Computed values

When an F atom (in ClF; bonded to Cl, and to Hf of the surface) of reacted ClF3 (split into ClF2 (on Hf) and F (on Hf)) on a-HfO$_{2}$ with F coverage of 6.7 nm⁻² (surface coverage 0.84 nm⁻²) is calculated with r2SCAN ΔSCF on r2SCAN+rVV10 geometries (remark: not checked against measurements; one small patch, and a learned potential made the glass; the surface is metastable, as it has a lower form; other products may be lower), the initial-state effect on the fluorine 1s binding-energy shift with respect to F bound to Cl in gas-phase ClF$_{3}$, an average over 3 such atoms is -0.42 eV.
We ran r2SCAN ΔSCF on r2SCAN+rVV10 geometries on an F atom (in F5W; bonded to W; one of 3 alike) of reacted WF6 (split into F5W (on Al and O) and F (on Al)) on bare a-Al$_{2}$O$_{3}$ (surface coverage 0.90 nm⁻²) (remark: not checked against measurements; one small patch, and a learned potential made the glass; other products may be lower) and found that its initial-state component of the F 1s binding energy shift with respect to F bound to W in gaseous WF$_{6}$ is -0.24 eV.